Calculated properties

PBEsol on r²SCAN+rVV10 geometries run on m-Hf₀.₅Zr₀.₅O₂ (001) slab in vacuum (P21/c, 6 cation layers), Hf and Zr on alternating planes, 2×1 lateral cell, bare faces, 2 Y_Hf + 1 V_O in each 53 Å² cell, dopants in the outermost cation plane of the face that had the lower vacuum level prior to doping (remark: the same calculation in r2SCAN+rVV10 missed its lab check) finished: yttrium segregation energy with respect to the slab center (negative values favor segregation) = -0.769 eV per Y
r²SCAN+rVV10 run on a free-standing (110) film of 6 cation layers cut from rutile (P42/mnm) TiO2, 2×1 cell, bare, doped with 1 Y for Ti and 1 interstitial H per 38 Å² cell, dopants in the second cation layer (remark: this method missed its lab check) finished: yttrium segregation energy with respect to the slab center (negative values favor segregation) = -0.164 eV per Y